1. Ca2Pt7GaP3 in I-4m2, neutral O interstitial, 26-atom cell: r²SCAN-L density of states within about 0.4 eV of the Fermi level 0.339 states/eV per atom
2. Ca3Pd2Au7 in C2/m, Na substituting for Ca (20-fold site), 1 in 9: vdW-DF-C09 density of states within about 0.4 eV of the Fermi level 0.357 states/eV per atom
3. triclinic Sn2TiZrS4Se4 in P-1: optB88-vdW density of states within about 0.4 eV of the Fermi level 0.322 states/eV per atom
4. MoMnIr2 in P4/mmm: BEEF-vdW (remark: doubtful) density of states within about 0.4 eV of the Fermi level 0.677 states/eV per atom, spin polarisation near the Fermi level -11.75 %, largest spin moment on one atom 1.913 μB
5. trigonal CoCaTeO6 in P312, Li_i⁰, 27 atoms per supercell: DFT-PBEsol density of states within about 0.4 eV of the Fermi level 0.439 states/eV per atom, spin polarisation near the Fermi level -61.70 %, net spin moment of the cell 2 μB, largest spin moment on one atom 0.526 μB
6. Ti2TaAlC2 in P-3m1, Cd substituting for Al, 25% Cd: BEEF-vdW density of states within about 0.4 eV of the Fermi level 0.382 states/eV per atom
7. tetragonal Mn3NbTaTi in I4/mmm: DFT (LDA) density of states within about 0.4 eV of the Fermi level 0.688 states/eV per atom, largest spin moment on one atom 0.004 μB
8. α-tin(II) oxide, Fe_Sn, 1/16 substitution: DFT-r2SCAN density of states within about 0.4 eV of the Fermi level 0.025 states/eV per atom, spin polarisation near the Fermi level -11.95 %, net spin moment of the cell 4 μB, largest spin moment on one atom 3.496 μB
9. Mg4Pd3 in R-3: SOGGA (remark: doubtful) density of states within about 0.4 eV of the Fermi level 0.388 states/eV per atom
10. trigonal ordered Ta0.25Nb1.75N in P3m1, O_N (site 2 of 4), 1/16 substitution: DFT-r2SCAN density of states within about 0.4 eV of the Fermi level 0.449 states/eV per atom
11. tetragonal Ga3S4 in I41/amd, V_S⁰, 28 atoms per supercell: DFT-r2SCAN density of states within about 0.4 eV of the Fermi level 0.207 states/eV per atom
12. tetragonal AlRu5Ti4 in P4/mmm, Hf_Ti (14-fold site), doped with 5% hafnium: DFT-PBEsol density of states within about 0.4 eV of the Fermi level 0.296 states/eV per atom